Simulation summary

- As vacancy–H complex in the interface region of Al2O3 on the Ga-terminated (001) surface of GaAs, 1.7 Å below interface 1 on the GaAs side, top Al2O3/cation-terminated GaAs(001) interface: r2SCAN (remark: one site in one model; one charge is only metastable; the passivant doesn't stay bonded at the defect; includes a wider rearrangement of the stack; its depth differs with its charge; the same calculation in HSE06 missed its lab check) +4/+2 CTL relative to the GaAs VBM -0.72 eV, +3/+2 CTL relative to the GaAs VBM -1.53 eV, 0/-1 CTL relative to the GaAs VBM 1.86 eV